Co3CdN (Pm-3m) was studied in r2SCAN (remark: not an altermagnet), where its transport spin polarization for the optimal current direction equals 0.00 %, its maximum altermagnetic spin splitting equals 0.00 eV and its average altermagnetic spin splitting equals 0.000 eV.
TbMgCo4 (F-43m) was studied in r2SCAN (remark: not an altermagnet), where its transport spin polarization for the optimal current direction equals 0.00 %, its maximum altermagnetic spin splitting equals 0.00 eV and its average altermagnetic spin splitting equals 0.000 eV.
Ca5V3O12 (Pnma) was studied in r2SCAN (remark: not an altermagnet), where its transport spin polarization for the optimal current direction equals 0.00 %, its maximum altermagnetic spin splitting equals 0.00 eV and its average altermagnetic spin splitting equals 0.000 eV.
WMnYRbO6 (#4) was studied in r2SCAN (remark: not an altermagnet), where its transport spin polarization for the optimal current direction equals 0.00 %, its maximum altermagnetic spin splitting equals 0.00 eV and its average altermagnetic spin splitting equals 0.000 eV.
Within r2SCAN, Ni7Mn (#123) (remark: not an altermagnet) is found to have a transport spin polarization for the optimal current direction of 0.00 %, a maximum altermagnetic spin splitting of 0.00 eV and an average altermagnetic spin splitting of 0.000 eV.
Zn3Ni4Fe (#123) was studied in r2SCAN (remark: not an altermagnet), where its transport spin polarization for the optimal current direction equals 0.00 %, its maximum altermagnetic spin splitting equals 0.00 eV and its average altermagnetic spin splitting equals 0.000 eV.
Within r2SCAN, Sc4Fe3Ga16 (P4/mmm) (remark: not an altermagnet) is found to have a transport spin polarization for the optimal current direction of 0.00 %, a maximum altermagnetic spin splitting of 0.00 eV and an average altermagnetic spin splitting of 0.000 eV.
hexagonal GaNiMn (#194) was studied in r2SCAN (remark: not an altermagnet), where its transport spin polarization for the optimal current direction equals 0.00 %, its maximum altermagnetic spin splitting equals 0.00 eV and its average altermagnetic spin splitting equals 0.000 eV.
Within r2SCAN, FeMn5 (#65) (remark: not an altermagnet) is found to have a transport spin polarization for the optimal current direction of 0.00 %, a maximum altermagnetic spin splitting of 0.00 eV and an average altermagnetic spin splitting of 0.000 eV.
Within r2SCAN+U, NiGeO2 (#4) (remark: not an altermagnet) is found to have a transport spin polarization for the optimal current direction of 0.00 %, a maximum altermagnetic spin splitting of 0.00 eV and an average altermagnetic spin splitting of 0.000 eV.
Within r2SCAN+U, VLi2F6 (#136) (remark: not an altermagnet) is found to have a transport spin polarization for the optimal current direction of 0.00 %, a maximum altermagnetic spin splitting of 0.00 eV and an average altermagnetic spin splitting of 0.000 eV.
Fe2Mn (#63) was studied in r2SCAN (remark: not an altermagnet), where its transport spin polarization for the optimal current direction equals 0.00 %, its maximum altermagnetic spin splitting equals 0.00 eV and its average altermagnetic spin splitting equals 0.000 eV.
SnVO2 (R-3m) was studied in r2SCAN (remark: not an altermagnet), where its transport spin polarization for the optimal current direction equals 0.00 %, its maximum altermagnetic spin splitting equals 0.00 eV and its average altermagnetic spin splitting equals 0.000 eV.
SrMn2F6 (Pbcn) was studied in r2SCAN+U (remark: not an altermagnet, but too close in energy to one to be ranked), where its transport spin polarization for the optimal current direction equals 0.00 %, its maximum altermagnetic spin splitting equals 0.00 eV and its average altermagnetic spin splitting equals 0.000 eV.
FeMn (#51) was studied in r2SCAN (remark: not an altermagnet), where its transport spin polarization for the optimal current direction equals 0.00 %, its maximum altermagnetic spin splitting equals 0.00 eV and its average altermagnetic spin splitting equals 0.000 eV.
Cr6O11 (P-1) was studied in r2SCAN+U (remark: not an altermagnet), where its transport spin polarization for the optimal current direction equals 0.00 %, its maximum altermagnetic spin splitting equals 0.00 eV and its average altermagnetic spin splitting equals 0.000 eV.
Within r2SCAN+U, Mn3TeO6 (R-3) (remark: not an altermagnet) is found to have a transport spin polarization for the optimal current direction of 0.00 %, a maximum altermagnetic spin splitting of 0.00 eV and an average altermagnetic spin splitting of 0.000 eV.
Ni7Na2O14 (#2) was studied in r2SCAN+U (remark: not an altermagnet), where its transport spin polarization for the optimal current direction equals 0.00 %, its maximum altermagnetic spin splitting equals 0.00 eV and its average altermagnetic spin splitting equals 0.000 eV.
Within r2SCAN+U, pyrochlore V2Lu2O7 (#227) (remark: not an altermagnet) is found to have a transport spin polarization for the optimal current direction of 0.00 %, a maximum altermagnetic spin splitting of 0.00 eV and an average altermagnetic spin splitting of 0.000 eV.